NaBaTiBiO6 in F-43m; DD-RSH-CAM; computed direct band gap: 3.194 eV
36H-silicon carbide; DD-PBE0; computed direct band gap: 3.888 eV [measured: SiC (3C, F-43m): smallest direct gap = 6.0 eV (298 K)]